LDA run on Zr3CN2 in Immm, (010) surface, 9.2 Å film (remark: doubtful: it includes the strain energy of another functional's geometry) finished: surface energy per unit area = 1.87 J m-2
PBE+D3 run on In4Se3S in No. 8 finished: hole eff. mass (directional harmonic avg.) = 0.156 mₑ
PBE run on TaSiC2(11-20) surface in No. 186, film 4.8 angstroms in thickness finished: near-Fermi-level density of states (DOS, window half-width ≈ 0.2 eV) = 0.294 states/eV per atom
LDA+SOC run on SnGe2SeTe2 in No. 8, neutral Te-site vacancy (site 2 of 2), 24 atoms per supercell, pure elements as reference (remark: doubtful: it includes the strain energy of another functional's geometry) finished: E_f = 2.40 eV
revPBE run on HfSn3O8 in No. 47, F atom occupying an O lattice site (site 3 of 4), 1/16 substitution finished: calculated largest gap near EF = 0.751 eV, calculated E_LUMO − E_HOMO = 0.000 eV
PBE run on CdZnSn2O6 in No. 146 finished: lattice parameter a = 5.478 Å, lattice constant c = 14.70 Å, volumetric mass density = 6.666 g/cc, average nearest-neighbor distance = 2.088 Å, mean interatomic distance between zinc and its 3 nearest neighbouring atoms = 2.075 Å
PBEsol run on gold(001) surface in No. 139, film 10.1 angstroms in thickness (remark: doubtful) finished: average nearest-neighbor distance = 2.799 Å, slab thickness between the outermost nuclei = 8.507 Å, shortest interatomic distance = 2.778 Å
GW (G0W0 from PBEsol) run on Sr2HfGeO6 in Fm-3m finished: calculated bandgap energy = 6.54 eV
HSE06 run on Hf2Pt2Se3S5, free-standing 2D crystal finished: IP = 6.18 eV
PBEsol run on CoCu3 in Pm-3m finished: highest spin magnetic moment among all atomic sites = 1.303 Bohr magnetons, ħω_p (directional average) = 5.386 eV, (ρλ)_avg over directions = 8.590 10⁻¹⁶ Ω m², mixing enthalpy (reference states: Cu and Co, both in space group Fm-3m) = 184.2 meV/atom
PET-OMat-S (machine-learned potential) run on KYS2(11-20) surface in No. 166, film 10.1 angstroms in thickness finished: surface energy per unit area = 0.66 J m-2
PBE run on CdMgZn2Se4 in No. 111 finished: enthalpy of formation = -0.81 eV/atom
PBEsol run on GeSiO4(010) surface in No. 65, film 15.3 angstroms in thickness finished: IP = 7.71 eV
PET-OMAD-S (machine-learned potential) run on Rb2Pd3Se4(010) surface in No. 70, film 5.5 angstroms in thickness finished: surface energy per unit area = 0.66 J m-2
PBEsol run on defect chalcopyrite zinc indium selenide, neutral In-site vacancy (site 1 of 2), 35 atoms per supercell finished: calculated largest gap near EF = 0.254 eV, calculated E_LUMO − E_HOMO = 0.140 eV [experiment: undoped ZnIn2Se4 (defect chalcopyrite, I-4): band gap 1.82 eV (photoelectric)]
PBE run on AlGa3P4 in P-43m, neutral Al-on-P antisite, 32-atom cell, from the pure elements (remark: doubtful: it includes the strain energy of another functional's geometry) finished: E_f = 3.70 eV
PBE run on Ga5AlPAs5 in No. 6, neutral As-site vacancy (site 5 of 5), 24 atoms per supercell, pure elements as reference finished: E_f = 2.99 eV
PBEsol run on MnCoAl2, (110) surface slab, thickness: approx. 8 Å finished: lattice parameter a = 3.952 Å, cell parameter along the b axis = 6.104 Å, average nearest-neighbor distance = 2.437 Å, separation of the outermost nuclei along the surface normal = 6.165 Å
PBE run on tin dioxide(0001) surface in No. 152, film 6.3 angstroms in thickness finished: CBM depth below vacuum = 6.70 eV [experiment: SnO2 (P42/mnm): electron affinity 4.8 eV]
PBE0@PBE run on Cs2SrPbF6 in No. 225 finished: calculated bandgap energy = 7.01 eV
PBE run on Ru2GeSi(100) surface in No. 4, film 9.6 angstroms in thickness finished: surface energy per unit area = 1.77 J m-2
HSEsol run on Mg3ZnO4(110) surface in No. 123, film 4.2 angstroms in thickness finished: calculated lowest direct band-gap energy E_dir = 4.348 eV
PBEsol run on MgCdTe2 in P3m1, (11-20) surface, 6.9 Å film finished: CBM depth below vacuum = 3.44 eV
PBEsol run on TaNb2N3 in No. 187, neutral N self-interstitial, 24 atoms per supercell finished: largest host-atom relaxation distance = 0.670 Å